Q: What does HSE12 give for YCuSi in P4/nmm (at 6 GPa)?
A: The density of states N(E) averaged over approximately E_F ± 0.2 eV is 0.218 states/eV per atom.

Q: What does vdW-DF2 give for Zr₂PtRu₃Si₄ in #115?
A: The density of states N(E) averaged over approximately E_F ± 0.2 eV is 0.669 states/eV per atom.

Task: estimate the r2SCAN meta-GGA result for TiMo₃N₄ in #10 ((001) plane strained biaxially by +1.5%).
Answer: density of states N(E) averaged over approximately E_F ± 0.2 eV 0.460 states/eV per atom, elastic strain energy 8.699 meV per atom and avg. in-plane stress (+ = tension) 9.358 GPa

Task: estimate the rVV10 result for V3Ni in Pm-3n (on the lattice of V3Ir).
Answer: density of states N(E) averaged over approximately E_F ± 0.2 eV 1.658 states/eV per atom

Task: estimate the r2SCAN meta-GGA result for a sheet of GeSeTe (+1% biaxial strain in its plane).
Answer: density of states N(E) averaged over approximately E_F ± 0.2 eV 0.447 states/eV per atom, elastic strain energy 1.856 meV per atom and average in-plane stress σ_2D (+ tensile, − compressive) 0.832 N/m

Task: estimate the DFT (PBEsol) result for Fe₃Pt in #123.
Answer: density of states N(E) averaged over approximately E_F ± 0.2 eV 0.932 states/eV per atom, spin polarisation in the vicinity of the Fermi level -62.66 %, highest spin moment of any atom 2.788 Bohr magnetons and orbital magnetic moment of the most magnetic element 0.044 Bohr magnetons
In the lab, Fe3Pt (Cu3Au type, Pm-3m) shows an ordered moment of 2.7 μB (for Fe, 4.2 K, atomically ordered).

Task: estimate the WC result for bcc tin.
Answer: density of states N(E) averaged over approximately E_F ± 0.2 eV 0.577 states/eV per atom and mean carrier speed at the Fermi energy 14.82 10⁵ m/s

Q: What does AM05 give for MnMo3Ga4 in P4/mmm (remark: not the ground state)?
A: The density of states N(E) averaged over approximately E_F ± 0.2 eV is 0.838 states/eV per atom, the spin polarisation in the vicinity of the Fermi level is -4.44 % and the highest spin moment of any atom is 2.922 Bohr magnetons.

Task: estimate the r2SCAN meta-GGA result for Ta2Nb3Ag in Cmmm.
Answer: density of states N(E) averaged over approximately E_F ± 0.2 eV 1.011 states/eV per atom, G_Hill 50.93 GPa, E_VRH 139.4 GPa, Poisson's ratio (Hill) 0.368, polycrystalline longitudinal sound velocity 4.590 km/s and polycrystalline shear wave velocity 2.095 km/s

Q: What does r2SCAN+rVV10 give for CaCo₂O₃ in #65?
A: The density of states N(E) averaged over approximately E_F ± 0.2 eV is 0.422 states/eV per atom, the spin polarisation in the vicinity of the Fermi level is -39.40 % and the highest spin moment of any atom is 1.645 Bohr magnetons.

Q: What does r2SCAN+SOC give for CeAu₂Ga₂ in #139 (remark: doubtful)?
A: The density of states N(E) averaged over approximately E_F ± 0.2 eV is 1.341 states/eV per atom and the highest spin moment of any atom is 0.887 Bohr magnetons.

Q: What does DFT (PBEsol) give for BaMgCu₅P₂ in #123 (lattice parameters set to BaMgNi₅P₂ values) (remark: doubtful)?
A: The density of states N(E) averaged over approximately E_F ± 0.2 eV is 0.256 states/eV per atom.